Calculated properties

| formula | symmetry | system | functional | remark | result |
|---|---|---|---|---|---|
| aqueous half-reaction [SnCl2(OH)4]²⁻ + 2 H⁺ + 2 e⁻ ⇌ [SnCl2(OH)2]²⁻ + 2 H2O | - | - | ωB97M-V/C-PCM//B3LYP-D4 with no outer waters | the same calculation in ωB97M-V/SMD missed its lab check | E°_red (vs. SHE) 0.22 V |
| wurtzite ZnO with Na on 4.17% of the cation sites and Sc on 4.17% of the cation sites | - | stress-free, one quasi-random Zn44Na2Sc2O48 cell, single domain | LDA | not checked against measurements | 33 component of the piezoelectric stress tensor e 1.40 C/m2; 31 component of the piezoelectric stress tensor e -0.66 C/m2; 15 component of the piezoelectric stress tensor e -0.50 C/m2; effective piezoelectric stress coefficient e$_{31}$,f of a clamped film -1.45 C/m2 |
| gas-phase abstraction reaction of H atoms with SnCl$_{4}$ to give SnCl$_{3}$ and HCl | - | - | CCSD(T)//ωB97X-D3(BJ) | the same calculation in ωB97M-V missed its lab check on activation energies; its basis overbinds saddles with such heavy atoms, so the barrier is probably too low | ΔH‡(298 K) relative to separated reactants on the doublet surface 33.6 kJ/mol |
| Al$_{0.67}$Sc$_{0.33}$N (wurtzite), B content 16.7% of cation sites | - | (0001) epitaxial film, -3% biaxial strain, alloy modeled by one Al$_{24}$Sc$_{16}$B$_{8}$N$_{48}$ SQS | r2SCAN+rVV10 | not checked against measurements | piezoelectrically stiffened longitudinal sound velocity along the c axis 8.93 km s⁻¹ |
| amorphous InGaO_x (In/Ga = 2/1) | - | In atom (neighbours O at 2.11, 2.20, 2.22, 2.22 and 2.32 Å; H at 1.94 Å; nearest metal Ga at 3.06 Å; 1.94 Å from the defect) at an O vacancy holding one H (charge +1; as H on metal; the missing O was bonded to 3 In and 1 Ga; nearest metals In at 2.1 Å, Ga at 2.1 Å, In at 2.4 Å, In at 2.6 Å and In at 3.3 Å) | HSE06 ΔSCF on r2SCAN geometries | not checked against measurements; a learned potential made the glass; without the cell's charged background, about 0.2 eV higher per unit of positive charge | indium 3d core-level binding energy minus its mean value in the film without defects 0.47 eV |
| D513 Ni2Al3(11-20) with a flat, clean surface | - | primitive surface cell | r2SCAN | not checked against measurements | interband share of electron reflection 0.14 |
| gaseous GeMe2(CF3) | - | name: dimethyl(trifluoromethyl)germanium | binary-encounter-Bethe (BEB) theory on Hartree-Fock orbitals with an ωB97M-V threshold | not checked against measurements | electron-impact total ionization cross section (TICS) at 70 eV 12.5 Å²; electron-impact total ionization cross section (TICS) at 100 eV 12.7 Å²; electron-impact total ionization cross section (TICS) at 200 eV 10.6 Å²; electron-impact total ionization cross section (TICS) at 500 eV 6.55 Å²; electron-impact total ionization cross section (TICS) at 1000 eV 4.06 Å² |
| gas-phase protolytic ligand exchange between PtCl2(CO)2 and (CH3)3CNH2 forming Pt((CH3)3CNH)Cl(CO)2 and HCl | - | - | ωB97M-V//ωB97X-D3(BJ) | this method missed its lab check on transition metals' reaction enthalpies | reaction enthalpy ΔH$_{r}$ (298 K) 75.8 kJ/mol; Gibbs free energy change for the reaction at 100 °C and 1 bar 88.4 kJ/mol; Gibbs free energy change for the reaction at 200 °C and 1 bar 92.4 kJ/mol; Gibbs free energy change for the reaction at 300 °C and 1 bar 96.3 kJ/mol; Gibbs free energy change for the reaction at 400 °C and 1 bar 100.2 kJ/mol |
| dried a-SiO$_{2}$ with strained, exposed Si atoms and 1.4 free OH groups per nm² | - | C atom (bonded to 2 H and 2 C; one of 2 alike) of intact adsorbed BuNH2, adsorbed at an areal density of 0.69/nm² | HSE06 ΔSCF on r2SCAN+rVV10 geometries | its lab check passed, but had no case like this; one small patch, and a learned potential made the glass; the surface is metastable, as it has a lower form | C 1s binding energy (referenced to the vacuum level of the adsorbate-free surface, calibrated to one measured line) 290.87 eV |
| anatase TiO$_{2}$ co-doped with 4 In and 4 Sb on Ti sites per 8 formula units | - | lowest-energy arrangement identified, zero stress, space group I$\bar{4}$m2, ideal anatase setting with a ≤ b, monodomain, clamped (constant-strain) response at 0 K | PBEsol | the same calculation in r2SCAN+rVV10 missed its lab check | differential permittivity along b averaged over fields from −1 to +1 MV/cm 11.3; b-axis polarization induced by an electric field of 1 MV/cm 0.92 μC cm⁻²; energy stored per unit volume in a 1 MV/cm field parallel to b 0.46 J/cm³ |
| RhAl | Pm-3m | randomly placed interstitial H atoms, 6.1 per 100 lattice sites | PBEsol | - | typical nearest-neighbor distance d(H–H) 3.86 Å; typical nearest-neighbor distance from H to Al 2.11 Å; typical nearest-neighbor distance from H to Rh 1.66 Å; typical nearest-neighbor distance d(Al–Al) 2.94 Å; typical nearest-neighbor distance from Al to Rh 2.53 Å; typical nearest-neighbor distance d(Rh–Rh) 2.95 Å |
| AlN | P63mc | slip by 1/3[-12-10] on (10-10), between atomic planes 1.79 Å apart | LDA on r2SCAN geometries | not checked against measurements | γ$_{usf}$ with in-plane atomic positions held fixed and relaxation along the plane normal 2570 mJ/m² |